## BaTl8 in I4/mmm
r2SCAN+rVV10 results
formation energy: -0.11 eV/atom

## AgZn3InS5 in P1
r2SCAN+rVV10 results
computed minimum direct energy gap: 1.71 eV